DFT results

Gd2Co12P7 in P-6, #174 / r²SCAN / DOS at EF 0.33 per eV per atom
La2Pt4BiSb3 in P-4m2, #115 / r²SCAN / DOS at EF 0.35 per eV per atom
CsAg2ZrCl8 in P-1, #2 / r²SCAN+rVV10 / DOS at EF 0.26 per eV per atom
YHf4Rh5 in P4/mmm, #123 / r²SCAN / DOS at EF 0.65 per eV per atom